Simulation summary

Crystal & Space group & Functional & Remark & Highest zone-center phonon frequency [cm⁻¹] \\
\hline
LaCuRhGe2 & I-4m2 & GGA-PBEsol & without LO-TO splitting & 231 \\